{"compound": "the aqueous cleavage of the Si-Si bond of SiH(OH)2-SiH3 (a cluster model of silicon) by F⁻", "system": "3 further explicit waters, etchant at 1 mol/L, associative path", "method": "ωB97M-V/SMD//B3LYP-D4", "remark": "this method missed its lab check", "electronic energy of the pre-reaction complex with respect to the separated reactants [kJ mol⁻¹]": -59.1, "electronic energy ΔE of the first TS (formation of the silicon-fluorine bond) with the isolated reactants as zero [kJ mol⁻¹]": -41.4, "electronic energy of the adduct intermediate relative to the separated reactants [kJ mol⁻¹]": -47.6, "electronic energy of the second transition state relative to the separated reactants (Si-Si breaks and H transfer) [kJ/mol]": -18.1, "ΔE_el(separated reactants → product complex) [kJ mol⁻¹]": -150.3}
{"compound": "aqueous cleavage of the P-O bond of [P(O)(OH)2-OP(O)2(OH)]⁻ by water", "system": "in neat water with 3 additional explicit waters, direct route without adduct formation", "method": "ωB97M-V/SMD//B3LYP-D4", "remark": "this method missed its lab check", "electronic energy of the pre-reaction complex with respect to the separated reactants [kJ mol⁻¹]": -75.1, "electronic energy of the transition state relative to the separated reactants (P-O forms and P-O breaks) [kJ/mol]": 49.8, "ΔE_el(separated reactants → product complex) [kJ mol⁻¹]": -89.9}
{"compound": "the aqueous cleavage of the Si-O bond of SiF3-OSi(OH)3 (a cluster model of SiO2) by OH⁻", "system": "3 further explicit waters, etchant at 1 mol/L, associative path", "method": "ωB97M-V/SMD//B3LYP-D4", "remark": "this method missed its lab check", "electronic energy of the pre-reaction complex with respect to the separated reactants [kJ mol⁻¹]": -105.2, "electronic energy of formation of the first intermediate (adduct) from the isolated reactants [kJ mol⁻¹]": -177.6, "electronic energy of the second transition state (formation of the Si–O bond) with respect to the isolated reactants [kJ mol⁻¹]": -142.5, "INT2 (adduct) electronic energy relative to infinitely separated reactants [kJ mol⁻¹]": -154.8, "electronic energy of the third transition state relative to the separated reactants (Si-O breaks and 3 H transfers) [kJ/mol]": -107.0, "ΔE_el(separated reactants → product complex) [kJ mol⁻¹]": -168.3}
{"compound": "aqueous cleavage of the Si-H bond of Si(OH)-H on an edge of a ten-atom cage cut from silicon and capped with H, as on a (100) face (a cluster model of silicon) by F⁻", "system": "3 added explicit waters, c(etchant) = 1 mol/L, along the associative path", "method": "ωB97M-V/SMD//B3LYP-D4", "remark": "this method missed its lab check", "electronic energy of the pre-reaction complex with respect to the separated reactants [kJ mol⁻¹]": -53.3, "electronic energy of the adduct intermediate relative to the separated reactants [kJ mol⁻¹]": -49.5, "electronic energy of the second transition state relative to the separated reactants (Si-H breaks and 2 H transfers) [kJ/mol]": 21.9, "ΔE_el(separated reactants → product complex) [kJ mol⁻¹]": -89.2}
{"compound": "the aqueous cleavage of the Si-N bond of Si(NH2)3-NHSi(OH)3 (a cluster model of silicon nitride) by HF", "system": "3 further explicit waters, etchant at 1 mol/L, associative path", "method": "ωB97M-V/SMD//B3LYP-D4", "remark": "this method missed its lab check", "electronic energy of the pre-reaction complex with respect to the separated reactants [kJ mol⁻¹]": -81.7, "electronic energy ΔE of the first TS (formation of the silicon-fluorine bond) with the isolated reactants as zero [kJ mol⁻¹]": -58.7, "electronic energy of formation of the first intermediate (adduct) from the isolated reactants [kJ mol⁻¹]": -124.9, "ΔE(TS2, H transfer) relative to separated reactants [kJ mol⁻¹]": -75.9, "INT2 (adduct) electronic energy relative to infinitely separated reactants [kJ mol⁻¹]": -108.7, "third-step (H transfer) transition-state electronic energy relative to the reactants at infinite separation [kJ mol⁻¹]": -74.4}
{"compound": "the aqueous cleavage of the Si-C bond of Si(CH3)2(OH)-CH3 (a cluster model of a low-k organosilicate) by F⁻", "system": "3 further explicit waters, etchant at 1 mol/L, direct path with no adduct", "method": "ωB97M-V/SMD//B3LYP-D4", "remark": "this method missed its lab check", "electronic energy of the pre-reaction complex with respect to the separated reactants [kJ mol⁻¹]": -38.2, "electronic energy of the transition state relative to the separated reactants (Si-F forms, Si-C breaks and H transfer) [kJ/mol]": 121.7, "ΔE_el(separated reactants → product complex) [kJ mol⁻¹]": -110.1}
{"compound": "Si-N bond scission by aqueous HCl in SiF₃-NHSiH₃ (a model cluster for Si3N4)", "system": "associative reaction path, 1 M etchant as a preformed complex, 3 added explicit waters", "method": "ωB97M-V/SMD//B3LYP-D4", "remark": "this method missed its lab check", "electronic energy of the pre-reaction complex with respect to the separated reactants [kJ mol⁻¹]": -28.7, "electronic energy ΔE of the first TS (formation of the silicon-oxygen bond) with the isolated reactants as zero [kJ mol⁻¹]": -19.5, "electronic energy of formation of the first intermediate (adduct) from the isolated reactants [kJ mol⁻¹]": -31.0, "relative electronic energy of TS2 (2 H transfers, separated reactants as zero) [kJ mol⁻¹]": -11.4, "INT2 (adduct) electronic energy relative to infinitely separated reactants [kJ mol⁻¹]": -75.6, "electronic energy of the third transition state relative to the separated reactants (Si-Cl forms and Si-N breaks) [kJ/mol]": -8.1}
{"compound": "H₃O⁺-assisted hydrolytic Si–C bond rupture in aqueous medium (Si(OH)₃-C(SiH₃)₃ cluster for SiC or SiCO)", "system": "3 added explicit waters, c(etchant) = 1 mol/L, along the associative path", "method": "ωB97M-V/SMD//B3LYP-D4", "remark": "this method missed its lab check; probably too high, as the hydronium must stay beside the bond", "electronic energy of the pre-reaction complex with respect to the separated reactants [kJ mol⁻¹]": -41.1, "electronic energy ΔE of the first TS (formation of the silicon-oxygen bond) with the isolated reactants as zero [kJ mol⁻¹]": 21.0, "E_el(TS2, Si–C breaking and 3 H transfers) − E_el(separated reactants) [kJ mol⁻¹]": 108.8, "ΔE_el(separated reactants → product complex) [kJ mol⁻¹]": -97.6}
{"compound": "Sn-O bond-breaking step in wet etching of a tin-oxo resist by aqueous H₃PO₄ (cluster model Sn(OH)₃-OSn(OH)₂CH₃)", "system": "3 extra explicit H2O, [etchant] = 1 M, incoming ligand coordinates to the metal first", "method": "ωB97M-V/SMD//B3LYP-D4", "remark": "this method missed its lab check; includes the metal's uptake of water; the metal may hold too few waters; forms with a further bridge, which can be much lower, were left out", "electronic energy of the pre-reaction complex with respect to the separated reactants [kJ mol⁻¹]": -123.9, "electronic energy ΔE of the first TS (formation of the tin-oxygen bond) with the isolated reactants as zero [kJ mol⁻¹]": -119.8, "electronic energy of the pre-cleavage intermediate bearing a new non-water ligand on the metal, referenced to the free reactants [kJ mol⁻¹]": -176.2, "ΔE_el(separated reactants → product complex) [kJ mol⁻¹]": -127.6}
{"compound": "the aqueous cleavage of the Si-H bond of Si(OSiH3)(SiH3)2-H (a cluster model of silicon's native oxide) by HF2⁻", "system": "3 further explicit waters, etchant at 1 mol/L, associative path", "method": "ωB97M-V/SMD//B3LYP-D4", "remark": "this method missed its lab check", "electronic energy of the pre-reaction complex with respect to the separated reactants [kJ mol⁻¹]": -24.8, "electronic energy of the adduct intermediate relative to the separated reactants [kJ mol⁻¹]": -26.4, "electronic energy of the second transition state relative to the separated reactants (Si-F forms, Si-H breaks and H transfer) [kJ/mol]": 3.4, "ΔE_el(separated reactants → product complex) [kJ mol⁻¹]": -122.9}
{"compound": "aqueous cleavage of the Si-Si bond of SiF-Si at a corner of a ten-atom cage cut from silicon and capped with H, as on a (111) face (a cluster model of silicon) by F⁻", "system": "3 added explicit waters, c(etchant) = 1 mol/L, along the associative path", "method": "ωB97M-V/SMD//B3LYP-D4", "remark": "this method missed its lab check", "electronic energy of the pre-reaction complex with respect to the separated reactants [kJ mol⁻¹]": -28.6, "electronic energy ΔE of the first TS (formation of the silicon-fluorine bond) with the isolated reactants as zero [kJ mol⁻¹]": -28.7, "electronic energy of formation of the first intermediate (adduct) from the isolated reactants [kJ mol⁻¹]": -47.1, "electronic energy change from the isolated reactants to the second intermediate (bond cleaved, center bearing a new group) [kJ mol⁻¹]": -8.7, "electronic energy of the third intermediate relative to the separated reactants (with the bond broken and a new group on the center) [kJ/mol]": -10.7, "relative electronic energy of the H-transfer transition state TS4 (separated reactants as zero) [kJ mol⁻¹]": 0.2}
{"compound": "aqueous SiH(SiH₃)₂-SiH₃ + H₃O⁺ reaction (acid hydrolysis of the Si–Si bond in a cluster model of silicon)", "system": "direct mechanism with no adduct intermediate, 3 additional explicit waters, etchant concentration 1 mol/L", "method": "ωB97M-V/SMD//B3LYP-D4", "remark": "this method missed its lab check; probably too high, as the hydronium must stay beside the bond", "electronic energy of the pre-reaction complex with respect to the separated reactants [kJ mol⁻¹]": -19.7, "electronic energy of the transition state relative to the separated reactants (Si-O forms, Si-Si breaks and 2 H transfers) [kJ/mol]": 132.3, "ΔE_el(separated reactants → product complex) [kJ mol⁻¹]": -59.7}
{"compound": "aqueous-phase rupture of the Si–O linkage by the HF₂⁻ ion in aluminum silicate modeled as the cluster Si(OH)₃-OAl(OH)₂(H₂O)", "system": "3 added explicit waters, c(etchant) = 1 mol/L, along the associative path", "method": "ωB97M-V/SMD//B3LYP-D4", "remark": "this method missed its lab check; includes the metal's uptake of water; the metal may hold too few waters; forms with a further bridge, which can be much lower, were left out", "electronic energy of the pre-reaction complex with respect to the separated reactants [kJ mol⁻¹]": -98.4, "electronic energy of TS1 (Si–F bond formation and H transfer) relative to the separated reactants [kJ mol⁻¹]": -42.8, "electronic energy of formation of the first intermediate (adduct) from the isolated reactants [kJ mol⁻¹]": -55.8, "relative electronic energy of TS2 (3 H transfers, separated reactants as zero) [kJ mol⁻¹]": -38.2, "INT2 (adduct) electronic energy relative to infinitely separated reactants [kJ mol⁻¹]": -74.5, "electronic energy of the third saddle point (Si-O breaking) relative to the separated-reactant limit [kJ mol⁻¹]": -70.3}
{"compound": "rupture by the aqueous OH⁻ anion of the silicon-silicon bond in the Si(OSiH₃)₂(SiH₃)-SiH₃ cluster used to model silicon covered by its native oxide", "system": "3 added explicit waters, c(etchant) = 1 mol/L, along the associative path", "method": "ωB97M-V/SMD//B3LYP-D4", "remark": "this method missed its lab check", "electronic energy of the pre-reaction complex with respect to the separated reactants [kJ mol⁻¹]": -30.0, "electronic energy of TS1 (Si–O bond formation and H transfer) relative to the separated reactants [kJ mol⁻¹]": -31.2, "electronic energy of formation of the first intermediate (adduct) from the isolated reactants [kJ mol⁻¹]": -86.6, "ΔE_el(TS2, Si–Si cleavage) vs. separated reactants [kJ mol⁻¹]": -73.3, "electronic energy change from the isolated reactants to the second intermediate (bond cleaved, center bearing a new group) [kJ mol⁻¹]": -89.0, "third-step (H transfer) transition-state electronic energy relative to the reactants at infinite separation [kJ mol⁻¹]": -75.0}
{"compound": "the aqueous cleavage of the Si-Ge bond of SiH2(GeH3)-GeH3 (a cluster model of SiGe) by H3PO4", "system": "3 further explicit waters, etchant at 1 mol/L, direct path with no adduct", "method": "ωB97M-V/SMD//B3LYP-D4", "remark": "this method missed its lab check", "electronic energy of the pre-reaction complex with respect to the separated reactants [kJ mol⁻¹]": -25.7, "electronic energy of the first transition state relative to the separated reactants (Si-O forms and Si-Ge breaks) [kJ/mol]": 57.9, "E_el(INT, bond broken, new group on the center) − E_el(separated reactants) [kJ mol⁻¹]": 50.7, "ΔE(TS2, H transfer) relative to separated reactants [kJ mol⁻¹]": 54.6, "ΔE_el(separated reactants → product complex) [kJ mol⁻¹]": -79.4}
{"compound": "the aqueous oxidation of the Ge-Si bond of GeH(SiH3)2-SiH3 (a cluster model of SiGe) by peracetic acid", "system": "3 further explicit waters, etchant at 1 mol/L, one-step oxidation", "method": "ωB97M-V/SMD//B3LYP-D4", "remark": "this method missed its lab check", "electronic energy of the pre-reaction complex with respect to the separated reactants [kJ mol⁻¹]": -31.8, "electronic energy of the transition state relative to the separated reactants (Ge-O forms, Si-O forms, Ge-Si breaks, O-O breaks and H transfer) [kJ/mol]": 55.4, "ΔE_el(separated reactants → product complex) [kJ mol⁻¹]": -456.1}
{"compound": "aqueous cleavage of the Ge-O bond of GeH(GeH3)2-OH (a cluster model of germanium) by F⁻", "system": "3 added explicit waters, c(etchant) = 1 mol/L, along the associative path", "method": "ωB97M-V/SMD//B3LYP-D4", "remark": "this method missed its lab check", "electronic energy of the pre-reaction complex with respect to the separated reactants [kJ mol⁻¹]": -42.7, "electronic energy of formation of the first intermediate (adduct) from the isolated reactants [kJ mol⁻¹]": -24.3, "ΔE(TS2, H transfer) relative to separated reactants [kJ mol⁻¹]": 16.8, "INT2 (adduct) electronic energy relative to infinitely separated reactants [kJ mol⁻¹]": 16.1, "ΔE_el(separated reactants → product complex) [kJ mol⁻¹]": -23.9}
{"compound": "oxidative attack of H₂O₂ on the In–P bond of the In(OH)₂(H₂O)–PH₂ cluster model of InP in water", "system": "3 more waters included explicitly, 1 mol dm⁻³ etchant, oxidation proceeds stepwise", "method": "ωB97M-V/SMD//B3LYP-D4", "remark": "this method missed its lab check; includes the metal's uptake of water; the metal may hold too few waters", "electronic energy of the pre-reaction complex with respect to the separated reactants [kJ mol⁻¹]": -84.7, "electronic energy of the first intermediate relative to the separated reactants (with the bond whole and no new group other than water on the metal after the oxidant has split) [kJ/mol]": -352.1, "relative electronic energy of TS2 (2 H transfers, separated reactants as zero) [kJ mol⁻¹]": -353.0, "electronic energy of the second intermediate relative to the separated reactants (with the bond whole and no new group other than water on the metal after the oxidant has split) [kJ/mol]": -399.6, "ΔE_el(TS3, In–O formation) vs. separated reactants [kJ mol⁻¹]": -377.4, "electronic energy of the third intermediate relative to the separated reactants (with the bond whole and a new group other than water on the metal after the oxidant has split) [kJ/mol]": -399.4}
{"compound": "the aqueous cleavage of the In-P bond of In(OH)2(H2O)-PH2 (a cluster model of InP) by water (helped by NH3)", "system": "3 further explicit waters, etchant at 1 mol/L, hydrolysis", "method": "ωB97M-V/SMD//B3LYP-D4", "remark": "this method missed its lab check; includes the metal's uptake of water; the metal may hold too few waters", "electronic energy of the pre-reaction complex with respect to the separated reactants [kJ mol⁻¹]": -88.0, "electronic energy of the first transition state relative to the separated reactants (H transfer) [kJ/mol]": 23.2, "electronic energy of the intermediate relative to the separated reactants (with the bond whole and no new group other than water on the metal) [kJ/mol]": -35.2, "electronic energy change from the isolated reactants to transition state 2 (In-P bond dissociation) [kJ mol⁻¹]": -38.6, "ΔE_el(separated reactants → product complex) [kJ mol⁻¹]": -37.8}
{"compound": "the aqueous cleavage of the Si-Si bond of SiH2(OH)-SiH2F (a cluster model of silicon) by water", "system": "3 further explicit waters, in pure water, associative path", "method": "ωB97M-V/SMD//B3LYP-D4", "remark": "this method missed its lab check", "electronic energy of the pre-reaction complex with respect to the separated reactants [kJ mol⁻¹]": -38.8, "E_elec rel. to isolated reactants (TS1, Si-O formation, 2 × H transfer) [kJ mol⁻¹]": 29.9, "electronic energy of the adduct intermediate relative to the separated reactants [kJ mol⁻¹]": 25.0, "electronic energy of the second transition state relative to the separated reactants (Si-Si breaks and 2 H transfers) [kJ/mol]": 45.3, "ΔE_el(separated reactants → product complex) [kJ mol⁻¹]": -146.5}
{"compound": "the aqueous oxidation of the Ge-Sn bond of GeF3-SnH3 (a cluster model of GeSn) by peracetic acid", "system": "3 further explicit waters, etchant at 1 mol/L, multistep oxidation", "method": "ωB97M-V/SMD//B3LYP-D4", "remark": "this method missed its lab check", "electronic energy of the pre-reaction complex with respect to the separated reactants [kJ mol⁻¹]": -28.9, "electronic energy of the first intermediate relative to the separated reactants (with the bond whole) [kJ/mol]": -36.3, "electronic energy of the second transition state relative to the separated reactants (Sn-O forms, Ge-Sn breaks and H transfer) [kJ/mol]": -1.3, "electronic energy of the second intermediate relative to the separated reactants (with the bond broken and nothing in its place) [kJ/mol]": -33.0, "third-step (H transfer) transition-state electronic energy relative to the reactants at infinite separation [kJ mol⁻¹]": -7.3, "electronic energy of the third intermediate relative to the separated reactants (with the bond broken and nothing in its place) [kJ/mol]": -35.8}
{"compound": "NH₂O⁻-induced splitting of Si(OH)₃-OSiH₃ (SiO₂ model cluster) at its Si–O bond under aqueous conditions", "system": "3 added explicit waters, c(etchant) = 1 mol/L, along the associative path", "method": "ωB97M-V/SMD//B3LYP-D4", "remark": "this method missed its lab check", "electronic energy of the pre-reaction complex with respect to the separated reactants [kJ mol⁻¹]": -97.6, "electronic energy ΔE of the first TS (formation of the silicon-oxygen bond) with the isolated reactants as zero [kJ mol⁻¹]": -63.9, "electronic energy of the adduct intermediate relative to the separated reactants [kJ mol⁻¹]": -84.7, "electronic energy change from the isolated reactants to transition state 2 (Si-O bond dissociation) [kJ mol⁻¹]": -45.1, "ΔE_el(separated reactants → product complex) [kJ mol⁻¹]": -81.8}
{"compound": "OH⁻-induced splitting of Ga(OH)₂(H₂O)-PH₂ (GaP model cluster) at its Ga–P bond under aqueous conditions", "system": "1 M etchant, +6 explicit H2O, hydrolytic cleavage", "method": "ωB97M-V/SMD//B3LYP-D4", "remark": "this method missed its lab check; includes the metal's uptake of water; the metal may hold too few waters", "electronic energy of the pre-reaction complex with respect to the separated reactants [kJ mol⁻¹]": -135.2, "electronic energy of the first transition state relative to the separated reactants (Ga-P breaks) [kJ/mol]": -35.9, "electronic energy of the intermediate relative to the separated reactants (with the bond broken and no new group other than water on the metal) [kJ/mol]": -44.1, "ΔE(TS2, H transfer) relative to separated reactants [kJ mol⁻¹]": -38.2, "ΔE_el(separated reactants → product complex) [kJ mol⁻¹]": -125.9}
{"compound": "the aqueous cleavage of the Si-O bond of Si(OH)2(O⁻)-OSiH3 (a cluster model of SiO2 in an alkali) by HF", "system": "3 further explicit waters, etchant at 1 mol/L, associative path", "method": "ωB97M-V/SMD//B3LYP-D4", "remark": "this method missed its lab check", "electronic energy of the pre-reaction complex with respect to the separated reactants [kJ mol⁻¹]": -108.1, "electronic energy ΔE of the first TS (formation of the silicon-fluorine bond) with the isolated reactants as zero [kJ mol⁻¹]": -89.4, "electronic energy of the adduct intermediate relative to the separated reactants [kJ mol⁻¹]": -104.3, "electronic energy change from the isolated reactants to transition state 2 (Si-O bond dissociation) [kJ mol⁻¹]": -65.7, "ΔE_el(separated reactants → product complex) [kJ mol⁻¹]": -87.2}